Relaxed structures from a DFT study of the etch step (*N)2(*NH)Si(OCH3) + HCl(g) → (*N)2(*NH)SiCl + CH3OH(g) (HCl replacing OCH3) on β-Si3N4(0001) with 6.0 NH2 and 6.0 NH per nm²

They can include metastable forms, forms that only their symmetry keeps from distorting, and reference structures, such as a clean host or a free molecule. Many lattices were held, and may come from another functional. Learned potentials proposed many of the starting structures, and made any amorphous part.

A slab (1 C, 1 Cl, 47 H, 68 N, 1 O and 45 Si atoms), relaxed in r2SCAN+rVV10 with the first 60 atoms held:
163
Lattice="13.1581 0 0 -6.5791 11.3953 0 0 0 25" pbc="T T F"
H 10.907 0.976 6
H 6.859 1.361 6
H 1.971 1.461 6
H 4.328 4.775 6
H 0.28 5.159 6
H 8.55 5.26 6
H -2.251 8.573 6
H 6.859 8.958 6
H 1.971 9.058 6
H 4.546 1.866 6.36
H -0.657 2.727 6.36
H 9.269 3.005 6.359
H -2.033 5.664 6.36
H 5.922 6.525 6.36
H 2.689 6.803 6.359
H 4.546 9.463 6.36
H -0.657 10.323 6.36
H -3.89 10.602 6.359
N 8.772 0 7.197
Si 10.487 0.212 7.197
Si 7.731 1.379 7.197
Si 1.52 2.207 7.197
N -0.203 2.392 7.197
N 4.609 2.426 7.197
N 8.752 2.779 7.197
N 2.193 3.798 7.197
Si 3.908 4.011 7.197
Si 1.152 5.177 7.197
Si 8.099 6.006 7.197
N -1.97 6.225 7.197
N 6.376 6.191 7.197
N 2.173 6.577 7.197
N -4.386 7.597 7.197
Si -2.672 7.809 7.197
Si 7.731 8.975 7.197
Si 1.52 9.804 7.197
N -0.203 9.989 7.197
N 4.609 10.023 7.197
N -4.406 10.375 7.197
N 4.386 0 8.649
N 10.985 1.02 8.649
N 1.97 1.372 8.649
N 6.783 1.406 8.649
Si 5.059 1.591 8.649
Si -1.152 2.42 8.649
Si 9.251 3.586 8.649
N -2.193 3.799 8.649
N 4.406 4.818 8.649
N 0.203 5.205 8.649
N 8.549 5.171 8.649
Si -1.52 5.389 8.649
Si 5.427 6.218 8.649
Si 2.672 7.384 8.649
N 4.386 7.597 8.649
N -2.173 8.617 8.649
N 1.97 8.969 8.649
N 6.782 9.003 8.649
Si 5.059 9.188 8.649
Si -1.152 10.017 8.649
Si -3.908 11.183 8.649
N 8.77 0.001 10.137
Si 10.488 0.197 10.083
Si 7.734 1.395 10.105
Si 1.513 2.213 10.094
N -0.217 2.383 10.101
N 4.618 2.411 10.096
N 8.767 2.789 10.102
N 2.192 3.8 10.107
Si 3.91 3.997 10.097
Si 1.157 5.188 10.106
Si 8.088 6.004 10.109
N -1.96 6.21 10.099
N 6.362 6.185 10.09
N 2.173 6.595 10.09
N -4.386 7.596 10.119
Si -2.667 7.795 10.103
Si 7.741 8.984 10.099
Si 1.497 9.805 10.101
N -0.226 9.992 10.1
N 4.617 10.013 10.092
N -4.404 10.393 10.097
N 10.991 1 11.548
N 1.955 1.39 11.548
N 4.399 4.799 11.546
Si 5.409 6.197 11.543
Si 2.668 7.407 11.542
N 6.793 9.008 11.547
Si 5.085 9.166 11.539
N 6.793 1.412 11.564
Si 5.067 1.585 11.561
Si -1.153 2.412 11.561
Si 9.256 3.612 11.561
N -2.177 3.795 11.644
N 0.224 5.211 11.564
N 8.538 5.178 11.564
Si -1.493 5.389 11.561
N 4.384 7.595 11.623
N -2.177 8.595 11.558
N 1.948 8.982 11.558
Si -1.182 10.001 11.56
Si -3.931 11.198 11.567
N 4.372 0 11.658
Si 10.416 0.168 12.92
N 4.554 2.463 12.938
N 8.789 2.701 12.93
N -2.013 6.25 12.938
N 6.399 6.195 12.919
N 2.182 6.557 12.926
N -0.177 10.011 12.945
N 4.545 10.024 12.928
N -4.463 10.333 12.937
Si 7.716 1.382 13.031
Si 1.548 2.233 12.998
N -0.168 2.364 12.986
Si 3.883 4.039 13.017
Si 1.159 5.202 13.044
Si 8.088 6.003 13.047
Si -2.691 7.816 13.028
Si 7.716 8.938 13.019
Si 1.507 9.785 13.027
N 2.176 3.814 13.114
N 8.77 7.586 13.143
N 2.17 11.389 13.198
H 2.929 6.514 13.62
H 6.044 6.836 13.628
H 4.088 9.382 13.58
H -0.532 10.661 13.646
H 4.218 1.839 13.668
H -0.571 2.985 13.694
H -2.113 5.639 13.746
H -3.798 10.412 13.703
H 9.254 3.02 13.78
H 12.138 0.928 14.314
O 2.124 1.437 14.322
N 6.741 1.342 14.45
N 4.282 4.932 14.429
N -2.261 8.696 14.447
N 6.717 8.807 14.414
N 2.09 8.98 14.44
N 11.122 0.873 14.454
N 0.366 5.354 14.546
H 6.085 2.099 14.585
N 8.327 5.233 14.55
H -0.232 6.166 14.637
H 1.817 8.014 14.577
H -1.282 8.876 14.616
H 6.004 9.486 14.623
H 7.805 4.375 14.681
H 5.244 5.139 14.656
H 10.869 1.855 14.794
H -0.092 4.584 15.022
H 9.239 5.101 14.975
H -5.761 11.383 15.026
H 10.925 0.236 15.225
H 3.726 4.721 15.248
H 7.139 8.404 15.239
H 7.249 1.148 15.304
H -2.724 8.37 15.287
H 1.968 9.512 15.294
C 1.347 0.888 15.365
Cl 10.941 3.595 15.595
H 0.632 1.621 15.765
H 2.019 0.594 16.175

A slab (1 C, 46 H, 68 N, 1 O and 45 Si atoms), relaxed in r2SCAN+rVV10 with the first 60 atoms held:
161
Lattice="13.1581 0 0 -6.5791 11.3953 0 0 0 25" pbc="T T F"
H 10.907 0.976 6
H 6.859 1.361 6
H 1.971 1.461 6
H 4.328 4.775 6
H 0.28 5.159 6
H 8.55 5.26 6
H -2.251 8.573 6
H 6.859 8.958 6
H 1.971 9.058 6
H 4.546 1.866 6.36
H -0.657 2.727 6.36
H 9.269 3.005 6.359
H -2.033 5.664 6.36
H 5.922 6.525 6.36
H 2.689 6.803 6.359
H 4.546 9.463 6.36
H -0.657 10.323 6.36
H -3.89 10.602 6.359
N 8.772 0 7.197
Si 10.487 0.212 7.197
Si 7.731 1.379 7.197
Si 1.52 2.207 7.197
N -0.203 2.392 7.197
N 4.609 2.426 7.197
N 8.752 2.779 7.197
N 2.193 3.798 7.197
Si 3.908 4.011 7.197
Si 1.152 5.177 7.197
Si 8.099 6.006 7.197
N -1.97 6.225 7.197
N 6.376 6.191 7.197
N 2.173 6.577 7.197
N -4.386 7.597 7.197
Si -2.672 7.809 7.197
Si 7.731 8.975 7.197
Si 1.52 9.804 7.197
N -0.203 9.989 7.197
N 4.609 10.023 7.197
N -4.406 10.375 7.197
N 4.386 0 8.649
N 10.985 1.02 8.649
N 1.97 1.372 8.649
N 6.783 1.406 8.649
Si 5.059 1.591 8.649
Si -1.152 2.42 8.649
Si 9.251 3.586 8.649
N -2.193 3.799 8.649
N 4.406 4.818 8.649
N 0.203 5.205 8.649
N 8.549 5.171 8.649
Si -1.52 5.389 8.649
Si 5.427 6.218 8.649
Si 2.672 7.384 8.649
N 4.386 7.597 8.649
N -2.173 8.617 8.649
N 1.97 8.969 8.649
N 6.782 9.003 8.649
Si 5.059 9.188 8.649
Si -1.152 10.017 8.649
Si -3.908 11.183 8.649
N 8.773 0.001 10.132
Si 10.494 0.2 10.103
Si 7.738 1.39 10.102
Si 1.509 2.213 10.093
N -0.218 2.39 10.099
N 4.616 2.413 10.094
N 8.763 2.791 10.095
N 2.193 3.803 10.119
Si 3.913 4 10.099
Si 1.159 5.191 10.099
Si 8.087 6.006 10.102
N -1.965 6.209 10.094
N 6.362 6.189 10.093
N 2.181 6.592 10.095
N -4.386 7.596 10.129
Si -2.666 7.796 10.102
Si 7.737 8.985 10.101
Si 1.505 9.806 10.101
N -0.22 9.991 10.095
N 4.618 10.01 10.095
N -4.403 10.39 10.095
N 1.967 1.388 11.542
N 10.994 0.999 11.56
N 6.789 1.417 11.553
Si 5.069 1.583 11.554
Si -1.154 2.4 11.568
Si 9.252 3.598 11.557
N 4.414 4.801 11.551
N 0.213 5.219 11.55
N 8.54 5.173 11.553
Si -1.506 5.385 11.557
Si 5.42 6.206 11.555
Si 2.668 7.403 11.556
N 4.387 7.595 11.649
N -2.17 8.599 11.554
N 1.952 8.975 11.555
N 6.792 9.005 11.552
Si 5.075 9.183 11.557
Si -1.169 10.005 11.556
Si -3.922 11.198 11.559
N -2.185 3.792 11.659
N -2.2 11.394 11.651
N 4.554 2.454 12.935
N 8.749 2.723 12.935
N 6.424 6.202 12.937
N -2.013 6.254 12.938
N 2.167 6.536 12.941
N -0.163 10.013 12.937
N 4.56 10.048 12.942
N -4.441 10.329 12.931
Si 10.469 0.225 13.019
Si 7.719 1.362 13.014
Si 1.553 2.227 12.991
N -0.147 2.393 12.965
Si 3.897 4.031 13.013
Si 1.143 5.171 13.009
Si 8.12 6.002 13.016
Si -2.682 7.828 13.02
Si 7.718 8.951 13.016
Si 1.53 9.804 13.017
N 2.194 3.814 13.133
N 8.773 7.593 13.178
N 2.185 11.393 13.178
H 9.504 2.672 13.62
H -0.47 3.106 13.624
H -2.432 5.62 13.62
H 2.925 6.483 13.622
H 6.092 6.888 13.618
H 4.122 9.412 13.611
H -0.509 10.681 13.626
H 4.213 1.825 13.657
H -3.76 10.393 13.685
O 2.119 1.444 14.33
N 10.884 1.137 14.426
N 6.721 1.3 14.427
N 4.323 4.921 14.43
N 0.148 5.072 14.419
N 8.683 5.173 14.425
N -2.241 8.718 14.434
N 6.707 8.841 14.415
N 2.096 8.977 14.426
H 6.005 9.555 14.546
H 11.857 1.364 14.573
H 6.089 2.075 14.579
H 8.367 4.224 14.568
H 5.301 5.134 14.573
H -0.528 5.808 14.57
H 1.786 8.024 14.56
H -1.259 8.908 14.579
H 0.627 0.082 14.822
C 1.303 0.804 15.288
H 10.444 0.815 15.278
H 7.225 1.071 15.274
H 3.885 4.582 15.277
H 0.645 4.84 15.269
H 8.628 5.715 15.278
H -2.685 8.396 15.284
H 7.201 8.644 15.276
H 2.031 9.513 15.281
H 0.716 1.539 15.859
H 1.953 0.268 15.987

A slab (1 C, 1 Cl, 47 H, 68 N, 1 O and 45 Si atoms), relaxed in r2SCAN+rVV10 with the first 60 atoms held:
163
Lattice="13.1581 0 0 -6.5791 11.3953 0 0 0 25" pbc="T T F"
H 10.907 0.976 6
H 6.859 1.361 6
H 1.971 1.461 6
H 4.328 4.775 6
H 0.28 5.159 6
H 8.55 5.26 6
H -2.251 8.573 6
H 6.859 8.958 6
H 1.971 9.058 6
H 4.546 1.866 6.36
H -0.657 2.727 6.36
H 9.269 3.005 6.359
H -2.033 5.664 6.36
H 5.922 6.525 6.36
H 2.689 6.803 6.359
H 4.546 9.463 6.36
H -0.657 10.323 6.36
H -3.89 10.602 6.359
N 8.772 0 7.197
Si 10.487 0.212 7.197
Si 7.731 1.379 7.197
Si 1.52 2.207 7.197
N -0.203 2.392 7.197
N 4.609 2.426 7.197
N 8.752 2.779 7.197
N 2.193 3.798 7.197
Si 3.908 4.011 7.197
Si 1.152 5.177 7.197
Si 8.099 6.006 7.197
N -1.97 6.225 7.197
N 6.376 6.191 7.197
N 2.173 6.577 7.197
N -4.386 7.597 7.197
Si -2.672 7.809 7.197
Si 7.731 8.975 7.197
Si 1.52 9.804 7.197
N -0.203 9.989 7.197
N 4.609 10.023 7.197
N -4.406 10.375 7.197
N 4.386 0 8.649
N 10.985 1.02 8.649
N 1.97 1.372 8.649
N 6.783 1.406 8.649
Si 5.059 1.591 8.649
Si -1.152 2.42 8.649
Si 9.251 3.586 8.649
N -2.193 3.799 8.649
N 4.406 4.818 8.649
N 0.203 5.205 8.649
N 8.549 5.171 8.649
Si -1.52 5.389 8.649
Si 5.427 6.218 8.649
Si 2.672 7.384 8.649
N 4.386 7.597 8.649
N -2.173 8.617 8.649
N 1.97 8.969 8.649
N 6.782 9.003 8.649
Si 5.059 9.188 8.649
Si -1.152 10.017 8.649
Si -3.908 11.183 8.649
N 8.775 0 10.13
Si 10.495 0.202 10.103
Si 7.739 1.389 10.101
Si 1.51 2.214 10.092
N -0.217 2.385 10.099
N 4.619 2.414 10.095
N 8.765 2.788 10.092
N 2.194 3.802 10.114
Si 3.915 4.001 10.105
Si 1.158 5.189 10.099
Si 8.088 6.003 10.104
N -1.965 6.207 10.096
N 6.362 6.195 10.1
N 2.177 6.592 10.092
N -4.386 7.598 10.13
Si -2.662 7.795 10.104
Si 7.74 8.985 10.089
Si 1.505 9.806 10.101
N -0.22 9.989 10.096
N 4.616 10.009 10.095
N -4.403 10.39 10.095
N 1.969 1.385 11.538
N 0.212 5.217 11.548
N 6.785 9.011 11.546
Si 5.059 9.173 11.549
N 4.385 -0.001 11.647
N 11.008 0.984 11.566
N 6.796 1.409 11.553
Si 5.077 1.587 11.556
Si -1.149 2.395 11.571
Si 9.254 3.597 11.554
N 4.409 4.802 11.558
N 8.551 5.175 11.551
Si -1.506 5.379 11.559
Si 5.415 6.203 11.564
Si 2.657 7.398 11.554
N 4.377 7.592 11.642
N -2.166 8.595 11.559
N 1.951 8.975 11.554
Si -1.166 10.003 11.558
Si -3.91 11.206 11.552
N -2.181 3.784 11.656
N 4.57 2.459 12.934
N 8.761 2.709 12.923
N -2.009 6.242 12.944
N 6.435 6.224 12.927
N 2.16 6.536 12.94
Si 7.781 8.93 12.94
N -0.169 10.007 12.945
N -4.418 10.324 12.927
Si 10.469 0.22 13.027
Si 7.725 1.356 13.016
Si 1.563 2.229 12.987
N -0.14 2.387 12.969
Si 3.905 4.031 13.033
Si 1.142 5.166 13.008
Si 8.123 5.979 13.033
Si -2.665 7.815 13.028
Si 1.522 9.796 13.021
N 4.559 10.019 12.967
N 2.195 3.813 13.119
N -4.377 7.58 13.163
N 2.189 11.38 13.17
H 9.507 2.673 13.619
H -0.45 3.119 13.615
H -2.442 5.621 13.632
H 2.926 6.473 13.614
H 3.999 9.394 13.563
H -0.512 10.678 13.633
H 4.278 1.839 13.684
H -3.7 10.341 13.651
H 5.998 6.49 13.808
H 5.892 9.606 14.159
O 2.143 1.422 14.304
N 10.888 1.127 14.426
N 6.734 1.296 14.43
N 0.149 5.051 14.415
N 8.691 5.163 14.433
N -2.265 8.715 14.445
N 2.117 8.974 14.414
N 6.767 9.112 14.439
H 8.395 4.197 14.5
N 4.263 4.899 14.46
H 11.838 1.44 14.554
H 6.144 2.097 14.615
H -0.534 5.777 14.58
H 1.839 8.015 14.568
H -1.287 8.916 14.607
H 5.17 5.15 14.837
H 0.456 0.404 14.959
H 6.542 8.221 15.006
H 7.271 9.712 15.09
H 3.62 4.746 15.225
H 10.453 0.848 15.294
C 1.36 0.89 15.344
H 7.236 1.03 15.268
H 0.641 4.805 15.264
H 8.368 5.657 15.267
H -2.705 8.353 15.283
H 2.122 9.507 15.273
H 1.959 0.155 15.893
H 1.054 1.672 16.052
Cl 6.342 6.773 16.222

A slab (1 C, 46 H, 68 N, 1 O and 45 Si atoms), relaxed in r2SCAN+rVV10 with the first 60 atoms held:
161
Lattice="13.1581 0 0 -6.5791 11.3953 0 0 0 25" pbc="T T F"
H 10.907 0.976 6
H 6.859 1.361 6
H 1.971 1.461 6
H 4.328 4.775 6
H 0.28 5.159 6
H 8.55 5.26 6
H -2.251 8.573 6
H 6.859 8.958 6
H 1.971 9.058 6
H 4.546 1.866 6.36
H -0.657 2.727 6.36
H 9.269 3.005 6.359
H -2.033 5.664 6.36
H 5.922 6.525 6.36
H 2.689 6.803 6.359
H 4.546 9.463 6.36
H -0.657 10.323 6.36
H -3.89 10.602 6.359
N 8.772 0 7.197
Si 10.487 0.212 7.197
Si 7.731 1.379 7.197
Si 1.52 2.207 7.197
N -0.203 2.392 7.197
N 4.609 2.426 7.197
N 8.752 2.779 7.197
N 2.193 3.798 7.197
Si 3.908 4.011 7.197
Si 1.152 5.177 7.197
Si 8.099 6.006 7.197
N -1.97 6.225 7.197
N 6.376 6.191 7.197
N 2.173 6.577 7.197
N -4.386 7.597 7.197
Si -2.672 7.809 7.197
Si 7.731 8.975 7.197
Si 1.52 9.804 7.197
N -0.203 9.989 7.197
N 4.609 10.023 7.197
N -4.406 10.375 7.197
N 4.386 0 8.649
N 10.985 1.02 8.649
N 1.97 1.372 8.649
N 6.783 1.406 8.649
Si 5.059 1.591 8.649
Si -1.152 2.42 8.649
Si 9.251 3.586 8.649
N -2.193 3.799 8.649
N 4.406 4.818 8.649
N 0.203 5.205 8.649
N 8.549 5.171 8.649
Si -1.52 5.389 8.649
Si 5.427 6.218 8.649
Si 2.672 7.384 8.649
N 4.386 7.597 8.649
N -2.173 8.617 8.649
N 1.97 8.969 8.649
N 6.782 9.003 8.649
Si 5.059 9.188 8.649
Si -1.152 10.017 8.649
Si -3.908 11.183 8.649
N 8.772 0.001 10.132
Si 10.494 0.2 10.102
Si 7.738 1.39 10.101
Si 1.509 2.213 10.094
N -0.218 2.389 10.099
N 4.616 2.413 10.094
N 8.762 2.79 10.094
N 2.193 3.802 10.12
Si 3.914 3.999 10.099
Si 1.159 5.191 10.099
Si 8.087 6.006 10.101
N -1.964 6.209 10.094
N 6.362 6.189 10.093
N 2.181 6.592 10.095
N -4.386 7.596 10.131
Si -2.665 7.796 10.102
Si 7.737 8.985 10.101
Si 1.505 9.805 10.101
N -0.22 9.99 10.095
N 4.618 10.01 10.095
N -4.403 10.39 10.095
N 1.966 1.386 11.544
N 10.992 0.999 11.56
N 6.79 1.416 11.553
Si 5.07 1.583 11.554
Si -1.155 2.4 11.566
Si 9.251 3.598 11.556
N 4.415 4.801 11.551
N 0.214 5.219 11.55
N 8.539 5.171 11.552
Si -1.505 5.385 11.557
Si 5.42 6.206 11.555
Si 2.668 7.402 11.556
N 4.386 7.596 11.649
N -2.169 8.599 11.555
N 1.951 8.974 11.555
N 6.792 9.006 11.552
Si 5.075 9.184 11.557
Si -1.168 10.005 11.556
Si -3.92 11.198 11.559
N -2.185 3.792 11.658
N -2.199 11.393 11.65
N 4.555 2.452 12.935
N 8.749 2.723 12.935
N 6.424 6.207 12.936
N -2.013 6.253 12.938
N 2.169 6.533 12.94
N -0.163 10.012 12.938
N 4.562 10.049 12.943
N -4.433 10.325 12.93
Si 10.468 0.225 13.02
Si 7.719 1.362 13.014
Si 1.551 2.226 12.994
N -0.148 2.393 12.963
Si 3.898 4.03 13.012
Si 1.145 5.169 13.009
Si 8.12 6.002 13.015
Si -2.682 7.827 13.02
Si 7.72 8.95 13.015
Si 1.53 9.803 13.017
N 2.196 3.811 13.134
N 8.773 7.592 13.177
N 2.185 11.392 13.177
H 9.507 2.667 13.617
H -0.47 3.108 13.621
H -2.434 5.621 13.62
H 2.928 6.479 13.622
H 6.095 6.897 13.615
H 4.128 9.414 13.615
H -0.507 10.684 13.625
H 4.215 1.824 13.659
H -3.741 10.372 13.675
O 2.104 1.449 14.342
N 10.88 1.144 14.424
N 6.721 1.3 14.427
N 4.328 4.922 14.426
N 0.148 5.068 14.416
N 8.683 5.17 14.422
N -2.243 8.719 14.434
N 6.708 8.838 14.414
N 2.097 8.976 14.425
H 8.372 4.216 14.55
H 6.015 9.562 14.549
H 11.85 1.386 14.565
H 6.092 2.076 14.582
H 5.306 5.141 14.558
H -0.524 5.808 14.569
H 1.792 8.022 14.561
H -1.26 8.911 14.57
H 0.516 0.161 14.732
C 1.296 0.727 15.247
H 10.447 0.824 15.28
H 7.221 1.063 15.274
H 3.902 4.581 15.278
H 0.645 4.83 15.265
H 8.607 5.703 15.279
H -2.672 8.374 15.283
H 7.208 8.641 15.271
H 2.033 9.512 15.281
H 1.928 0.017 15.789
H 0.834 1.408 15.976
